DFT results

Q: What does r2SCAN+rVV10 give for the HfCl$_{4}$/α-Al$_{2}$O$_{3}$(0001) adsorption system, bare surface (coverage 0.73 per nm², intact) (remark: at best metastable, as a reacted form is lower in r2SCAN+rVV10)?
A: The d$_{min}$(Cl_ads-Al_surf) is 2.25 Å, the d$_{min}$(Hf_ads-O_surf) is 2.07 Å and the largest Hf-Cl bond length change upon adsorption is 0.322 Å.